p(2×1)-O/Mo(110) (0.5 ML, threefold hollow), surface Mo atom (bonded to H, O and 10 Mo; 1.1 Å below the adsorbate-free surface's top heavy atom) beside intact adsorbed SiH3(NMe2), areal coverage of 0.89 per square nanometer
functional: RPBE ΔSCF on r2SCAN+rVV10 geometries
remark: its lab check passed, but had no case like this; at best metastable, as a reacted form is lower
BE(Mo 3d5/2) relative to the Fermi edge with single-line experimental calibration: 227.99 eV
Mo 3d5/2 binding energy shift relative to the substrate peak: 0.10 eV